Calculated properties

When Cd2SnGePSb3 (space group P1) is calculated with PET-OMAD-S (machine-learned potential), the formation energy is 0.02 eV/atom. When hexagonal NiPtY (space group P-62m) is calculated with hybrid DFT (HSE06) (remark: doubtful: it includes the strain energy of another functional's geometry), the formation energy is -0.86 eV/atom. We ran r2SCAN+D3(BJ) on trigonal TiP2O6F2 (space group P-3m1) and found that its formation energy is -2.80 eV/atom. We ran rVV10 on monoclinic PtSnTiS6 (space group Cm) and found that its formation energy is -0.77 eV/atom. We ran DFT (PBEsol) on rhombohedral Ga4InAs3Sb2 (space group R3m) and found that its formation energy is -0.18 eV/atom. We ran BEEF-vdW on Nb2Ru3Al (space group P4/mmm) (remark: doubtful: it includes the strain energy of another functional's geometry) and found that its formation energy is -0.46 eV/atom. When triclinic Ge3PO4F3 (space group P1) is calculated with DFT (LDA) (remark: doubtful: it includes the strain energy of another functional's geometry), the formation energy is -2.10 eV/atom. We ran DFT (PBEsol) on trigonal Ni2SrF6 (space group P-31m) and found that its formation energy is -2.40 eV/atom. We ran hybrid DFT (HSE06) on SrSn4 (space group Cmcm) (remark: doubtful: it includes the strain energy of another functional's geometry) and found that its formation energy is -0.27 eV/atom. We ran DFT (PBEsol) on monoclinic GaOsCo3 (space group Cm) and found that its formation energy is 0.00 eV/atom. When tetragonal ZnTl2F4 (space group I4/mmm) is calculated with PET-MAD-S 1.6 (machine-learned potential), the formation energy is -2.25 eV/atom. We ran SevenNet-0 (machine-learned potential) on Cr23C6-type Fe23B6 and found that its formation energy is -0.24 eV/atom. We ran DFT (PBEsol) on orthorhombic SnNiPt5Pd (space group Pmmm) and found that its formation energy is -0.20 eV/atom. When tetragonal In2Ca2Sr2N (space group I41/amd) is calculated with r2SCAN+D3(BJ)-ATM (remark: doubtful: it includes the strain energy of another functional's geometry), the formation energy is -0.74 eV/atom. We ran SevenNet-0 (machine-learned potential) on Y2HfTi3Rh6 (space group I4mm) and found that its formation energy is -0.85 eV/atom. We ran DFT (LDA) on a sheet of TaTe2 (space group R3m) (1 layer) (remark: doubtful: it includes the strain energy of another functional's geometry) and found that its formation energy is -0.25 eV/atom.